DFT results

NbRu2Al in P4/mmm, (110) surface, 4.4 Å film by DFT (PBE) -> electron work function 4.55 eV